DFT results

According to RPBE, ZrSc3P4 (space group C2/m, #12) has an adsorption energy of O by RPBE of 0.41 eV. According to RPBE, Zr6GaN4(1 3 0) surface (space group Cmcm, #63) has an adsorption energy of O by RPBE of -2.52 eV. At the RPBE level, ordered MnCoNiSn0.5Ge0.5(01-18) surface (space group R-3m, #166) shows an adsorption energy of O by RPBE of -0.27 eV, an adsorption energy of C by RPBE of 1.55 eV and an adsorption energy of C less that of O by RPBE of 1.81 eV. According to RPBE, Tl2Cd4Hf6N3(1 0 1) surface (space group C2/m, #12) (slab: large) has an adsorption energy of O by RPBE of -1.92 eV. According to RPBE, the (10-14) surface of Al3C (space group R-3m) has an adsorption energy of O by RPBE of -1.96 eV. At the RPBE level, Pt3LaP(2 0 1) surface (space group P4/nmm, #129) shows an adsorption energy of O by RPBE of 0.17 eV, an adsorption energy of CO by RPBE of -1.07 eV and an adsorption energy of O less that of CO by RPBE of 1.24 eV. At the RPBE level, Pt2SmGe(1 0 1) surface (space group Pnma, #62) (remark: relaxed again to a volume 9% larger than its try's) shows an adsorption energy of O by RPBE of -0.41 eV, an adsorption energy of CO by RPBE of -1.06 eV and an adsorption energy of O less that of CO by RPBE of 0.64 eV. According to RPBE, InHg5Sr2(0 0 1) surface (space group Pmmn, #59) (remark: relaxed again to a volume 11% larger than its try's) has an adsorption energy of O by RPBE of -0.24 eV, an adsorption energy of CO by RPBE of -0.29 eV and an adsorption energy of O less that of CO by RPBE of 0.05 eV. According to RPBE, Mn2Pb2O7(1 1 1) surface (space group Fd-3m, #227) has an adsorption energy of O by RPBE of 2.71 eV, an adsorption energy of Cl by RPBE of 0.42 eV and an adsorption energy of O less that of Cl by RPBE of 2.29 eV. According to RPBE, the (120) surface of Rh4SnBi (space group Pmn21) has an adsorption energy of O by RPBE of 0.98 eV, an adsorption energy of CO by RPBE of -1.75 eV and an adsorption energy of O less that of CO by RPBE of 2.74 eV. At the RPBE level, the (100) surface of Mg8Ni7RuRh8In8 (space group I-4m2) shows an adsorption energy of O by RPBE of -0.39 eV, an adsorption energy of N by RPBE of -0.85 eV and an adsorption energy of N less that of O by RPBE of -0.46 eV. At the RPBE level, Pt2SmGe2(1 1 2) surface (space group P4/nmm, #129) shows an adsorption energy of O by RPBE of 0.03 eV, an adsorption energy of CO by RPBE of -0.81 eV and an adsorption energy of O less that of CO by RPBE of 0.84 eV. At the RPBE level, the (0001) surface of Ni2RuPt4Ag2 (space group P-3m1) (slab: large) shows an adsorption energy of O by RPBE of 2.45 eV, an adsorption energy of OOH by RPBE of 4.38 eV and an adsorption energy of O less that of OOH by RPBE of -1.93 eV. According to RPBE, SnPdNa(1 0 1) surface (space group Pnma, #62) has an adsorption energy of O by RPBE of 0.45 eV, an adsorption energy of CO by RPBE of -0.77 eV and an adsorption energy of O less that of CO by RPBE of 1.22 eV. According to RPBE, HgAgPd4Y(0 1 0) surface (space group Cmmm, #65) has an adsorption energy of O by RPBE of 2.37 eV. According to RPBE, W7Ti2CsSi18N36(0001) surface (space group P-6m2, #187) (slab: large) has an adsorption energy of O by RPBE of 3.32 eV. According to RPBE, Ag2Pt2Ni(0001) surface (space group R-3m, #166) (slab: large) has an adsorption energy of O by RPBE of 2.38 eV, an adsorption energy of OOH by RPBE of 4.32 eV and an adsorption energy of O less that of OOH by RPBE of -1.94 eV. At the RPBE level, Pt3Ge(1 1 0) surface (space group C2/m, #12) (slab: large) shows an adsorption energy of O by RPBE of 1.65 eV, an adsorption energy of OH by RPBE of 0.50 eV and an adsorption energy of O less that of OH by RPBE of 1.15 eV. At the RPBE level, the (111) surface of HoPt3 (space group Pm-3m) shows an adsorption energy of O by RPBE of 0.53 eV, an adsorption energy of CO by RPBE of -1.62 eV and an adsorption energy of O less that of CO by RPBE of 2.15 eV. At the RPBE level, the (111) surface of PtZn3 (space group Pm-3m) (slab: large) (remark: relaxed again to a volume 8% larger than its try's) shows an adsorption energy of O by RPBE of 0.40 eV, an adsorption energy of CO by RPBE of -0.70 eV and an adsorption energy of O less that of CO by RPBE of 1.10 eV. According to RPBE, the (0001) surface of ThPt3 (space group P63/mmc) has an adsorption energy of O by RPBE of 0.56 eV, an adsorption energy of CO by RPBE of -1.07 eV and an adsorption energy of O less that of CO by RPBE of 1.62 eV. At the RPBE level, PtCo3(1 1 2) surface (space group Pmma, #51) (slab: large) shows an adsorption energy of O by RPBE of 0.10 eV. At the RPBE level, Pt6Co5Si(0001) surface (space group P-3m1, #164) (slab: large) shows an adsorption energy of O by RPBE of 1.56 eV. At the RPBE level, AuAgPt2IrNi2(0 1 0) surface (space group Cmmm, #65) (slab: large) shows an adsorption energy of O by RPBE of 2.54 eV, an adsorption energy of OOH by RPBE of 4.34 eV and an adsorption energy of O less that of OOH by RPBE of -1.80 eV. At the RPBE level, AgW3V5Ti(0 0 1) surface (space group P4/nmm, #129) (slab: large) shows an adsorption energy of O by RPBE of 0.36 eV. At the RPBE level, ZnCo2(0 0 1) surface (space group P21/m, #11) (slab: large) shows an adsorption energy of O by RPBE of 0.41 eV. At the RPBE level, Ga6Pt7Na4(2 1 1) surface (space group Im-3m, #229) shows an adsorption energy of O by RPBE of 0.08 eV. According to RPBE, the (112) surface of Ni5SnSi (space group P4/mmm) has an adsorption energy of O by RPBE of -0.27 eV, an adsorption energy of CO by RPBE of -1.77 eV and an adsorption energy of O less that of CO by RPBE of 1.50 eV. According to RPBE, the (10-12) surface of Ag2PbTe3 (space group P-3m1) has an adsorption energy of O by RPBE of 1.45 eV. At the RPBE level, InPtPdNa2(1 0 0) surface (space group Imm2, #44) (remark: relaxed again to an a axis 6% longer than its try's) shows an adsorption energy of O by RPBE of 0.82 eV, an adsorption energy of CO by RPBE of -1.17 eV and an adsorption energy of O less that of CO by RPBE of 2.00 eV. At the RPBE level, the (10-11) surface of Mo3Se4 (space group R-3) shows an adsorption energy of O by RPBE of 0.46 eV, an adsorption energy of C by RPBE of 3.72 eV and an adsorption energy of C less that of O by RPBE of 3.26 eV. According to RPBE, Al2Ni8Si(0 1 0) surface (space group Cmmm, #65) has an adsorption energy of O by RPBE of -0.04 eV, an adsorption energy of C by RPBE of 2.57 eV and an adsorption energy of C less that of O by RPBE of 2.61 eV.